Formula & Functional & Remark & Standard deviation among samples of the long-range migration barrier measured from the deepest site, charge +1 [eV] \\
\hline
interstitial H in amorphous In-Hf-Zn oxide (In:Hf:Zn = 3:1:2) & r2SCAN & a learned potential made the glass; the activation energy is too high, to judge by measurements on In-Ga-Zn oxides & 0.20 \\
interstitial hydrogen in amorphous indium gallium zinc oxide (In:Ga:Zn = 4:1:1) & HSE06 & a learned potential made the glass; the activation energy is too high, to judge by measurements & 0.27 \\
interstitial hydrogen in amorphous indium tungsten zinc oxide (In:W:Zn = 3:1:2) & r2SCAN & a learned potential made the glass; the activation energy is too high, to judge by measurements on In-Ga-Zn oxides & 0.16 \\